Simulation summary

ScRu2C2 (space group P-3m1) / r2SCAN / modulus of rigidity 103.9 GPa / Young modulus 270 GPa
potassium copper iodide (KCuI$_{4}$) (space group #63) / r²SCAN+rVV10 / theoretical bandgap 1.06 eV
magnesium thioindate (space group #74), gap: G0W0, wavelength: 450, thickness: 500 / G0W0@r²SCAN / theoretical E$_{g}$ (G0W0, target gap for shifting the spectrum) 2.35 eV
delafossite copper(I) ferrite / r²SCAN+U / ρ$_{calc}$ 5.50 g/cc / energy above the convex hull of competing phases 8 meV/atom; vs experimental value: density 5.41 g/cm³ (delafossite)
intermetallic Sc$_{3}$Cu$_{4}$Sn$_{4}$ (space group #215) / PBE / ρ$_{calc}$ 5.99 g/cc / energy above the convex hull of competing phases 133 meV/atom / crystal binding energy relative to isolated atoms 3.87 eV atom⁻¹ / Fermi-level density of states 0.38 per eV per atom
CsFePO4 (space group Pnma) / r2SCAN / volume 17.4 Å³ per atom
CsNaBr2 (space group P4/mmm) / r²SCAN+rVV10 / ΔE$_{f}$ -1.83 eV atom⁻¹
Mg2Ni2H (space group P4/mmm) / PBE / net magnetic moment μ 0.00 μ_B/atom
rubidium platinum iodide (Rb$_{2}$PtI$_{4}$) (space group #123) / HSE06 / theoretical smallest valence-to-conduction band separation at the same k-point 2.37 eV
Cu$_{2}$TcOCl$_{4}$ (space group #83) / r²SCAN+rVV10 / theoretical bandgap 0.00 eV
potassium barium indium telluride (KBa$_{2}$InTe$_{4}$) (space group #121) / PBE / net magnetic moment μ 0.00 μ_B/atom
beryllium boride (BeB) (space group #166) / PBE / ΔE$_{f}$ 0.17 eV atom⁻¹
LaPdO3 (space group R-3c, #167), double counting: following, kelvin: 600 / PBEsol+DMFT at 600 K, paramagnetic / DMFT-calculated electronic gap of the paramagnet 0.0 eV / DMFT quasiparticle mass enhancement m*/m$_{b}$ 1.5 / DMFT Sommerfeld coefficient C$_{el}$/T per formula unit 6.3 mJ/(mol K²) / largest PM-state long-lived site magnetic moment along one axis calculated with DMFT 0.2 μ_B / largest equal-time local moment ⟨m_z²⟩^(1/2) from dynamical mean-field theory (DMFT) 1.18 μ_B
rubidium hexafluoroantimonate (space group #148) / r2SCAN / volume 16.1 Å³ per atom
Au$_{2}$AsS$_{2}$ (space group #12) / r²SCAN+rVV10 / ρ$_{calc}$ 7.74 g/cc / energy above the convex hull of competing phases 21 meV/atom / crystal binding energy relative to isolated atoms 3.46 eV atom⁻¹
intermetallic YHfOsIr (space group #99) / PBE / ΔE$_{f}$ -0.64 eV atom⁻¹